1. lithium niobite (LiNbO$_2$), S-on-O substitution, in the growth that favours it most: r2SCAN with HSE06 band edges defect formation energy E^f for a mid-gap Fermi level 1.69 eV